First-principles data

B2NP, thin (11-20)-oriented layer, about 7 Å thick (on the ordered crystal's own axes) by LDA (remark: doubtful: the gap is so narrow that the bands may be crossed or inverted) → computed minimum vertical band gap 0.717 eV
antifluorite Rb2S (space group Fm-3m), (111) surface, 9.0 Å film by HSE06@PBE → E_vac − E_VBM 3.7 eV
CoBr2Cl (space group No. 63) by PET-OMat-S (machine-learned potential) (remark: doubtful: it includes the strain energy of another functional's geometry) → ΔH_mix relative to CoCl3 (P63/mcm) and CoBr3 (P63/mcm) -3.136 meV per atom
Co2TiSnO6 (space group R3) by MACE-MPA-0 (machine-learned potential) → compression modulus 164 GPa